Simulation summary

1. Ca2Pd3Al5 (Ibam): r2SCAN electrons per atom (filled shells, Pd 4d) 9.4, band centre from the Fermi level (filled shells, Pd 4d) -3.80 eV, electrons per atom (filled shells, Al 3p) 2.3, band centre from the Fermi level (filled shells, Al 3p) -2.83 eV